First-principles data

ScNbC2 in P63/mmc, (11-20) surface, 4.8 Å film by HSE03 → calculated E$_g$ 0.0 eV
monoclinic Ba$_2$SbSnP in P2$_1$/m by TM (remark: doubtful: the gap is so narrow that the bands may be crossed or inverted) → calculated E$_g$ 0.1 eV
MgTaRuIr in F-43m, (110) surface, 11.0 Å film by HSE06 → calculated E$_g$ 0.0 eV
tetragonal Tm$_2$Au$_2$In in P4/mbm by HSEsol → calculated E$_g$ 0.0 eV